r²SCAN predicts that YRu2BP in #63 has a cell volume per atom of 15 Å^3/atom.